Formula; Space group; Method; Density of states within about 0.4 eV of the Fermi level [states/eV per atom]
KGaTe2; C2/m; GGA-PBEsol; 0.338
TiFeCuAl; F-43m; GGA-PBEsol; 0.807